Calculated properties

Ba3Ir(CN)3 in P63/m | DFT-r2SCAN | magnitude of the Ir quadrupole coupling constant: 679 MHz | maximum iridium nuclear quadrupole resonance (NQR) frequency: 339 MHz | Vzz(C): -5.25 ×10²¹ V/m²
SbI3 on Bi2Te2S | r2SCAN+rVV10 with HSE06 band edges (remark: this method failed a lab check: barrier for holes) | VBO (Bi₂Te₂S relative to SbI₃): 0.852 eV
AuSc₃Si₃ in Pnma | DFT-r2SCAN | Vzz(Au): 6.00 ×10²¹ V/m² | gold electric field gradient (EFG) asymmetry parameter: 0.37 | magnitude of the Au quadrupole coupling constant: 79.4 MHz | maximum gold nuclear quadrupole resonance (NQR) frequency: 40.6 MHz
ZnPtSc₃ in Cmcm | DFT-r2SCAN | Vzz(Pt): -0.85 ×10²¹ V/m² | platinum electric field gradient (EFG) asymmetry parameter: 0.60
Ba3Sc2O5F2 in I4/mmm, electrons | HSE06+SOC | maximum PF/τ at room temperature: 9.4 ×10¹⁰ W/(m K² s) | maximum PF/τ at 600 K: 25 ×10¹⁰ W/(m K² s) | maximum PF/τ at 900 K: 42 ×10¹⁰ W/(m K² s)
ZnAg₂SiO₄ in Pc, point defect V_Si×, Si-rich | DFT-r2SCAN | unrelaxed E_form: 14.80 eV
Y2Mn2B2C in C2/m | DFT-r2SCAN | Weiss temperature θW: 558 K
Ca2BN2H in Pnma | DFT-r2SCAN | polaron-renormalized hole effective mass: 2.6 m_e